When the gas-phase dissociative electron attachment e⁻ + TeCl(OtBu) → TeCl + OtBu⁻ is calculated with ωB97M-V//ωB97X-D3(BJ) (remark: not checked against measurements), the 0 K thermochemical threshold energy is 0.49 eV.
We ran r²SCAN on HSE06 geometries on the complex formed by Al substituting for Hf and N substituting for O in ferroelectric orthorhombic HfO2 (charge -1, spin 1/2, on the O site with 3 Hf at a mean 2.10 Å, about C1 symmetry, nucleus: O with 4 Hf at 2.12 to 2.27 Å, 2.91 Å from the atom with the most spin) (remark: the electron may be partly the host's own) and found that its ¹⁷O CQ is -1.14 MHz and its atomic spin population (Voronoi partitioning) is 0.020 electrons.
When Si(OH)3-NHSi(NH2)3 + F⁻ in water, first intermediate of Si-N bond cleavage (cluster model of silicon nitride) (3 further explicit waters, etchant at 1 mol/L, associative path; at this point: adduct) is calculated with ωB97M-V/SMD//B3LYP-D4, the Si–N(leaving group) Wiberg bond index is 0.73, the net atomic charge of the silicon centre from intrinsic atomic orbitals is 1.85 e, the charge of the departing N atom in the intrinsic atomic orbital basis is -1.20 e and the Si–F Wiberg index for the newly created bond is 0.39.
When CoAl (space group Pm-3m) (under a constant hydrostatic tension of 2 GPa, in shear on (110) along [001], other stresses relaxed, stress and strain counted from the hydrostatic state) is calculated with r²SCAN (remark: not checked against measurements; run without spin, though a magnetic state lies lower at the highest stress), the ideal shear strength (first maximum of the true stress) is 25.3 GPa and the γ_eng at τ_peak is 28 %.
We ran HSE06-D3(BJ)//r²SCAN+rVV10 with a ωB97M-V cluster correction on the reaction Cl(g) + H* → HCl(g) (abstraction by a radical) at a surface C atom on hydrogen-terminated 4H-SiC(000-1) surface (computational cell spanning 0.98 nm^2) (remark: not checked against measurements) and found that its reaction energy from separated reactants to separated products is -0.03 eV.
When a Si atom (bonded to 3 O at 1.64 to 1.66 Å and 1 Si at 2.49 Å; 1.3 Å from the defect's centre; 4.6 Å into the amorphous SiO2 from the interface at the C face (000-1) of 4H-SiC) at an O vacancy (charge 0; 4.3 Å into the amorphous SiO2 from the interface at the C face (000-1) of 4H-SiC) in a stack of SiO2 on the {0001} faces of 4H-SiC is calculated with HSE06 ΔSCF (remark: atoms' shifts narrowly missed their lab check; one small model of the interface; the frozen core made Si's shifts 12% too large in test molecules), the Si 2p CLS vs. the same atom with the defect absent is -0.72 eV.
When the reaction HBr(g) → HBr(surface, split or whole) on rearranged bare monoclinic ZrO2(001) after adsorption of 2.8 HBr/nm² (in-plane supercell area: 1.07 nm2) is calculated with rev-vdW-DF2//r²SCAN+rVV10 (remark: not checked against measurements; a rebuilt layer, which a real surface needn't reach), the coverage-averaged reaction energy, 0 → this coverage is -1.89 eV and the ΔEr averaged over the coverage interval starting at 0.9 nm⁻² and ending at this coverage is -1.55 eV.
We ran HISS on As_Ga near the Al2O3/As-terminated In0.5Ga0.5As(001) interface (5.4 Å from interface 2 on the In0.5Ga0.5As side, lower As-terminated In0.5Ga0.5As (001) abutting Al2O3, 4×As coordination) (remark: one site in one model; one charge is only metastable; the same calculation in HSE06 missed its lab check) and found that its (0/-1) charge transition level above the VBM of In0.5Ga0.5As is 1.20 eV.
We ran ωB97M-V/SMD//B3LYP-D4 on the aqueous cleavage of the Ge-H bond of Ge(GeH3)3-H (a cluster model of germanium) by HF with H3O⁺ (direct reaction with 1 M pre-associated etchant without forming an adduct, 3 extra explicit solvent waters) (remark: this method missed its lab check; the change with temperature is unreliable; ωB97M-V's barriers for Ge and SiGe are far above those from measured etch rates) and found that its effective activation Gibbs energy at 80 °C (maximum rise above the lowest preceding minimum, reactants included) is 139.4 kJ/mol and its base-10 logarithm of the per-bond Eyring rate in s⁻¹ at 80 °C and a pre-associated etchant concentration of 1 mol L⁻¹ is -7.7.
When the reaction OH* + EtOH → OEt* + H2O (surface group's replacement) on hydroxylated rutile-SnO2(110) carrying 4.7 terminal OH nm⁻² and 4.7 bridging OH nm⁻² (1.29 nm² simulation cell) is calculated with transition-state theory on ωB97M-V//r²SCAN+rVV10 (remark: not checked against measurements; a lower path may exist; sensitive to the slab's thickness), the log10[k(100 °C)/s⁻¹], starting from the adsorbed state is -0.2, the log10[k(200 °C)/s⁻¹], starting from the adsorbed state is 2.6, the log10[k(300 °C)/s⁻¹], starting from the adsorbed state is 4.5 and the log10[k(400 °C)/s⁻¹], starting from the adsorbed state is 5.8.
When the complex formed by the O vacancy and the O vacancy in α-quartz SiO2 (space group P3221, no. 154) (net spin moment: 1 μB for charge +3, 0 μB for charge +2, metastable defect configuration for charge +2) is calculated with DD-r²SCAN (remark: one charge is never the lowest (negative U); an unsure charge correction; such values missed their lab check), the energy released on relaxing charge state +3 from the equilibrium geometry of charge state +2 to its own is 2.02 eV and the energy released on relaxing charge state +2 from the equilibrium geometry of charge state +3 to its own is 2.86 eV.
We ran rev-vdW-DF2 on RuCl4* on Al-precovered Ru(0001), 13.8 Al nm⁻² (periodic surface cell of 1.02 square nanometres) (remark: this method missed its lab check on clean surfaces; it may split as it lands) and found that its adsorption energy difference from the bare surface (positive if weaker) is 0.32 eV.
We ran HISS on Ge_Ga near the a-HfO2/a-InGa3Zn2O8 interface (site in the amorphous InGa3Zn2O8 film, 0.6 Å off interface 2, CN = 4 (O)) (remark: one site in one model; shallow levels aren't counted; includes a wider rearrangement of the stack) and found that its stable charge state across the a-InGa3Zn2O8 band gap is 1 e.
When the dissociation of adsorbed H2 into 2 H adatoms on Ir(111) at a Cp coverage of 1.2 nm⁻² (periodic surface cell of 1.61 square nanometres) is calculated with rev-vdW-DF2 (remark: this method missed its lab check on clean surfaces' barriers; the saddle is mainly another motion than the bond's breaking; the clean surface's cell may differ in width; the clean surface's value is doubtful), the ETS(covered) − ETS(clean), both relative to the gas phase is 0.07 eV.
We ran HISS on oxygen vacancy with incorporated chlorine near the interface between amorphous HfO2 and the amorphous SiO2 beneath it (2.7 Å into the a-HfO2 from interface 1) (remark: one site in one model; a metastable level in HSE06; involves a charge at which the stack's own anions bond to each other; the same calculation in HSE06 missed its lab check) and found that its (+3/+2) charge transition level above the a-HfO2 VBM is 1.52 eV.
When the reaction S-S + HBr → S-Br + H-S of one molecule with one S-S bond in GeS2 in the amorphous state (at one 2.06 Å bond picked for a low product, with the attacked S bonded to 1 S and 1 Ge, and the leaving S to 1 S and 1 Ge at an angle of 114° to the bond, before the molecule comes) is calculated with r²SCAN+rVV10 (remark: a learned potential made the glass), the atoms-in-molecules (AIM) charge on the S undergoing attack is -0.30 e and the atoms-in-molecules (AIM) net charge of the leaving sulfur is -0.30 e.